Calculated properties

With transition-state theory on HSE06-D3(BJ)//r2SCAN+rVV10, we obtain for the reaction O-H* + SiCl4 → O-SiCl3* + HCl on methylated a-SiO₂ slab modeling SiOCH, bearing 2.8 Si-CH₃ groups and 1.4 OH groups per nm² (1.45 nm² cell, gas at 10 Pa) (remark: r2SCAN+rVV10 missed its lab check on sticking probabilities; one patch of a glass that a learned potential made; the slab may have a lower form) an Arrhenius activation energy of the reaction from the adsorbed state at 250 °C of 1.00 eV, a log k (base 10, k in s⁻¹) for the surface reaction from the adsorbed state at 250 °C of 1.6, a lg(k_rev/s⁻¹), T = 250 °C of -2.4 and a log10 of the reactive sticking probability at 250 °C of -9.3.